Formula; Symmetry; Method; Remark; Result
CuInGa4Te8 (copper indium gallium telluride); No. 111; r2SCAN+rVV10; -; "electric field gradient V_zz at Cu -1.17 ×10²¹ V/m²; electric field gradient asymmetry η at the copper nucleus 0.00; Cu NQCC (absolute value) 6.20 MHz; frequency of the uppermost Cu NQR line 3.10 MHz; electric field gradient V_zz at In -0.87 ×10²¹ V/m²; electric field gradient asymmetry η at the indium nucleus 0.00"
Tl3Tb2ErSe6; C2/m; HSE06; 4f levels left out; calculated energy gap 1.7 eV
La2Ni5Zn5 intermetallic; No. 47; r²SCAN; -; "unscreened Drude plasma energy 4.34 eV; smallest principal value of unscreened ħω_p 3.21 eV; lowest plasmon energy ħω_pl 12.40 eV; localised surface plasmon Q factor (−ε_1/ε_2) for 633 nm light 0.33; solar absorptance of an opaque sample 37 %; T_vis of a 10 nm film 32 %"
KPaSb2 (potassium protactinium antimonide); No. 166; r2SCAN+rVV10; -; "DOS effective mass m_d* of the conduction band 17 m_0; electron effective density of states (Nc) at room temperature 1.7e+21 cm^-3; gap to the next-higher conduction band 0.03 eV; hole eff. mass 1.6 m_0; valence-band density-of-states effective mass 7.9 m_0; effective DOS N_v (T = 300 K) 5.5e+20 cm^-3"